At the PBEsol0 level, Ba₄Zn₂As₃P (Cm) shows a calculated band gap of 1.8 eV.
According to r2SCAN+rVV10, Co4S3OCl4 (P3m1) has a volume of 17 Å³/atom.
At the PET-MAD-S 1.6 (machine-learned potential) level, Zn₂Mg₂SeTe₃ (R3m) (uniaxial [112̄0] strain of +2%, laterally clamped) shows a lowest optical phonon at the zone centre (negative if imaginary) of 29.27 cm⁻¹.
According to PBEsol+D3, Cd3BeSeTe3 (Pmm2) has an electron effective mass of 0.09 m_e.
At the PET-MAD-S 1.6 (machine-learned potential) level, Mg2PbHg3Se3Te3 (Cm) shows a lowest optical phonon at the zone centre (negative if imaginary) of 26.06 cm⁻¹.
At the PET-MAD-S 1.6+D3(BJ) (machine-learned potential) level, Ga2Al4P3Sb3 (P-4m2) shows a lowest optical phonon at the zone centre (negative if imaginary) of 50.09 cm⁻¹, a mean lattice thermal conductivity at 300 K of 24.88 W/(m K), a lattice thermal conductivity across the c axis at 300 K of 29.29 W/(m K), a lattice thermal conductivity along the c axis at 300 K of 16.07 W/(m K) and a mean lattice thermal conductivity at 300 K with a single isotope of each element of 25.50 W/(m K).
At the r2SCAN meta-GGA level, SrCd₂Br₅Cl (Cm) shows an electron effective mass of 0.40 m_e.
According to PBEsol on HSE06 bands + spin-orbit coupling, Sc₂InAlN₄ (C2/m) (-2.4% [100] uniaxial strain) has an electron mobility at 300 K (mean over directions) of 163.4 cm²/(V s), an electron mobility at 300 K (along the stress) of 141.9 cm²/(V s), an electron mobility at 300 K (across the stress, on average) of 174.1 cm²/(V s), a hole mobility at 300 K (mean over directions) of 82.02 cm²/(V s), a hole mobility at 300 K (along the stress) of 173.0 cm²/(V s) and a hole mobility at 300 K (across the stress, on average) of 36.55 cm²/(V s).